{"compound": "GaN doped to 10^16.5 cm⁻³ with magnesium, grown at 650 °C in 10^0 bar of hydrogen with the anion chemical potential a fraction 1 of the way from the anion-poor to the anion-rich limit, and subsequently annealed at 650 °C", "method": "Our DFT code (r²SCAN)", "remark": "hydrogen from H2 or its compound with the anion, whichever gives it the lower chemical potential", "E_F at 300 K [eV]": 0.230, "acceptor level above the valence band maximum [eV]": 0.218}
{"compound": "lithium-doped ZnO with a dopant concentration of 10^18.3 cm⁻³, grown at 700 °C and anion share 1", "method": "VASP (PBEsol)", "E_F at 300 K [eV]": 0.164, "acceptor level above the valence band maximum [eV]": 0.234, "decimal logarithm of the solubility in atoms per cubic centimetre": 20.78, "supersaturation Δμ [eV]": -0.855}
{"compound": "GaN–AlN alloy (29% AlN) doped with Mg to 10^18 cm⁻³ and grown at 900 °C, anion share 1 and a hydrogen partial pressure of 10^0 bar", "method": "Our DFT code (r²SCAN)", "remark": "hydrogen from H2 or its compound with the anion, whichever gives it the lower chemical potential", "E_F at 300 K [eV]": 0.182}
{"compound": "GeO2–SnO2 alloy (35% SnO2) doped with Ga to 10^15 cm⁻³, grown at 800 °C, anion share 1 and a hydrogen partial pressure of 10^−1 bar, with a post-growth anneal at 750 °C", "method": "VASP (PBEsol)", "remark": "hydrogen from H2 or its compound with the anion, whichever gives it the lower chemical potential", "E_F at 300 K [eV]": 0.276, "acceptor level above the valence band maximum [eV]": 0.124, "decimal logarithm of the solubility in atoms per cubic centimetre": 20.08, "supersaturation Δμ [eV]": -1.49}
{"compound": "aluminum-doped GeO2 with a dopant concentration of 10^16 cm⁻³, grown at 950 °C and anion share 1", "method": "Our DFT code (r²SCAN)", "E_F at 300 K [eV]": 0.217, "acceptor level above the valence band maximum [eV]": 0.112, "supersaturation Δμ [eV]": -2.00}